The (001) surface of B-Ta2O5 (C2/c) (5.4 Å film) was studied in PBEsol, where its specific surface energy equals 1.66 J/m2.